B4 zinc oxide, $\mathrm{Rh_{Zn}}$, charge 0, spin 3/2, about C3v symmetry, nucleus: O with 4 Zn at 1.96 to 1.98 Å, 4.99 Å from the atom with the most spin, mean of 3 alike; PBEsol on HSE06 geometries; isotropic hyperfine interaction with the oxygen-17 nucleus: -1.80 MHz; axial component of the ¹⁷O hyperfine tensor, (A∥ − A$_{iso}$)/2: -0.26 MHz; oxygen-17 quadrupole coupling constant (QCC): 0.22 MHz; N↑ − N↓ in the atom's Voronoi cell: 0.004 electrons
amorphous In-Ga oxide (In:Ga = 3:1), In atom (neighbours O at 2.05, 2.11, 2.11, 2.12 and 2.47 Å; nearest metal Ga at 3.35 Å; 2.91 Å from the defect) at interstitial H (charge +1; as a hydroxyl; nearest metals Ga at 2.4 Å, In at 2.6 Å, In at 2.7 Å, In at 2.9 Å and In at 3.1 Å); r2SCAN ΔSCF (remark: not checked against measurements; a learned potential made the glass; without the cell's charged background, about 0.2 eV higher per unit of positive charge); core-electron binding energy shift ΔCEBE of In 3d from the In mean in the defect-free film: 0.17 eV